Calculated properties

transition-state theory on HSE06-D3(BJ)//r2SCAN+rVV10 run on α-cristobalite SiO2 (101) slab, NH2 coverage 4.9 nm⁻², etch step (*O)3Si(NH2) + HCl(g) → (*O)2SiCl(NH2) + *OH (HCl breaking the Si-O back bond), in-plane cell area of 1.63 nm² (remark: r2SCAN+rVV10 missed its lab check on barriers; a higher saddle may lie on the way; a proton is already shared or passed in the adsorbed state; the surface is metastable, as it has a lower form) finished: log10 of the rate constant in s⁻¹ for reaction from the adsorbed state at 25 °C = -19.9, log10 of the rate constant in s⁻¹ for reaction from the adsorbed state at 250 °C = -6.0, log10 of the rate constant in s⁻¹ for reaction from the adsorbed state at 600 °C = 1.5